Computed values

Task: estimate the scalar-relativistic Hartree-Fock result for a pair of neutral Sb and Ir atoms in vacuum (lowest electronic state found, relative to the separate atoms) (remark: not checked against measurements).
Answer: E_int at R = 0.4 Å 8513.3 eV, E_int at R = 0.45 Å 5919.6 eV, E_int at R = 0.5 Å 4256.3 eV, E_int at R = 0.6 Å 2363.0 eV, E_int at R = 0.7 Å 1362.7 eV and E_int at R = 0.8 Å 808.2 eV

Q: What does DFT-r2SCAN give for substitutional F at the O site in a-InGaZnO with In:Ga:Zn = 10:1:1 (charge +1, as a fluoride ion, with F bonded to Ga at 1.95 Å, In at 2.17 Å, In at 2.36 Å) (remark: a learned potential made the glass)?
A: The maximum harmonic wavenumber ν̃_max of the defect atoms, host held fixed is 452 cm-1 and the Bader charge of that F is -0.81 e.

Q: What does r2SCAN ΔSCF on r2SCAN+rVV10 geometries give for a surface Si atom (bonded to 3 N, and to C of the adsorbate; 0.2 Å below the adsorbate-free surface's top heavy atom) beside intact adsorbed AlMe2Cl on beta-Si3N4 (0001) (clean surface) (coverage 0.67 per nm²) (remark: its lab check passed, but had no case like this; the surface is metastable, as it has a lower form; at best metastable, as a reacted form is lower)?
A: The binding energy E_b of the silicon 2p3/2 level with respect to the vacuum level of the surface without adsorbates (calibrated to one measured line) is 106.48 eV, the XPS chemical shift of Si 2p3/2 from the substrate component is -0.33 eV, the initial-state Si 2p3/2 chemical shift referenced to the substrate signal is -0.35 eV and the final-state contribution to the Si 2p3/2 core-level shift relative to the substrate peak is 0.02 eV.

Task: estimate the B2GP-PLYP-D3(BJ)//ωB97X-D3(BJ) result for the gas-phase dissociative ionization e⁻ + SiMe2(OEt) → SiMe2⁺ + OEt + 2 e⁻ (remark: not checked against measurements; a structure keeps a stray imaginary mode).
Answer: 0 K thermochemical limit for the reaction 11.46 eV